Simulation summary

We ran PBE on WIrB6 in R3m and found that its density is 9.72 g/cm^3, its formation energy with respect to competing phases is 198 meV/atom, its cohesive energy of the solid is 6.66 eV atom⁻¹ and its density of states at the Fermi level is 0.26 per eV per atom. We ran r2SCAN+rVV10 on RbAuBr3 in C2/m (no spin) and found that its density is 5.33 g/cm^3 and its cohesive energy of the solid is 2.76 eV atom⁻¹. When Pr2NiScO6 in P21/c is calculated with r2SCAN, the density is 6.50 g/cm^3. We ran r2SCAN+rVV10 on Cs3As11 in C2 and found that its density is 3.92 g/cm^3, its formation energy with respect to competing phases is 30 meV/atom and its cohesive energy of the solid is 2.91 eV atom⁻¹. When LaPaO4 in I41/amd is calculated with r2SCAN+rVV10, the density is 8.63 g/cm^3, the formation energy with respect to competing phases is 35 meV/atom and the cohesive energy of the solid is 7.75 eV atom⁻¹. We ran PBE on PtAlO2 in R-3m and found that its density is 9.88 g/cm^3, its formation energy with respect to competing phases is 16 meV/atom, its cohesive energy of the solid is 5.75 eV atom⁻¹ and its density of states at the Fermi level is 0.15 per eV per atom. When PdCr2O4 in I41/amd is calculated with r2SCAN+U, the density is 5.90 g/cm^3, the formation energy with respect to competing phases is 192 meV/atom and the density of states at the Fermi level is 0.26 per eV per atom. We ran r2SCAN+rVV10 on Eu3IBrF4 in I4mm and found that its density is 6.53 g/cm^3, its formation energy with respect to competing phases is 16 meV/atom and its cohesive energy of the solid is 5.02 eV atom⁻¹. We ran r2SCAN+D4 on (PI3)(NH3) in Cm and found that its density is 3.57 g/cm^3. As measured, NaN3 (R-3m) has a density of 1.8 g/cm³. We ran r2SCAN on NaN3 in R-3m and found that its density is 1.88 g/cm^3, its formation energy with respect to competing phases is -18 meV/atom and its cohesive energy of the solid is 3.99 eV atom⁻¹. When TlMnTe2 in R-3m is calculated with r2SCAN, the density is 7.35 g/cm^3, the cohesive energy of the solid is 2.91 eV atom⁻¹ and the density of states at the Fermi level is 0.404 per eV per atom. When LiCrVF6 in P312 is calculated with PBE+U, the density is 3.69 g/cm^3. When Hf3GeO8 in P2 is calculated with PBE, the density is 8.69 g/cm^3, the formation energy with respect to competing phases is 54 meV/atom and the cohesive energy of the solid is 6.94 eV atom⁻¹. When CoHf(BO3)2 in R-3 is calculated with r2SCAN+U, the density is 5.98 g/cm^3 and the formation energy with respect to competing phases is 22 meV/atom. We ran PBE on Zr2Fe14Co3 in R-3m and found that its density is 7.80 g/cm^3, its formation energy with respect to competing phases is 64 meV/atom, its cohesive energy of the solid is 5.12 eV atom⁻¹ and its density of states at the Fermi level is 0.96 per eV per atom. We ran r2SCAN+D3 on ZrBrCl in Pnma and found that its density is 4.88 g/cm^3 and its formation energy with respect to competing phases is 0 meV/atom. We ran r2SCAN+U on Li2Co2(SO4)3 in I222 and found that its density is 2.84 g/cm^3 and its formation energy with respect to competing phases is 51 meV/atom. We ran r2SCAN on TmPaO4 in P4/mmm and found that its density is 10.24 g/cm^3. We ran PBE on Ti3V2B4C3 in P-3m1 and found that its density is 5.02 g/cm^3, its formation energy with respect to competing phases is 41 meV/atom, its cohesive energy of the solid is 7.07 eV atom⁻¹ and its density of states at the Fermi level is 0.24 per eV per atom. When CeCoAl2 in Cmcm is calculated with r2SCAN, the density is 5.63 g/cm^3, the formation energy with respect to competing phases is 161 meV/atom, the cohesive energy of the solid is 4.31 eV atom⁻¹ and the density of states at the Fermi level is 0.77 per eV per atom. When Ca2FeClF6 in P4/mmm is calculated with r2SCAN+U, the density is 2.43 g/cm^3 and the formation energy with respect to competing phases is 193 meV/atom. When Li3AsF6 in C2/m is calculated with r2SCAN, the density is 3.04 g/cm^3, the formation energy with respect to competing phases is 43 meV/atom and the cohesive energy of the solid is 4.06 eV atom⁻¹. When Tl3LaTe3 in R3c is calculated with r2SCAN+rVV10, the density is 7.65 g/cm^3 and the cohesive energy of the solid is 3.56 eV atom⁻¹. We ran LDA on Tl4BiO2F3 in P4/nmm and found that its density is 9.35 g/cm^3.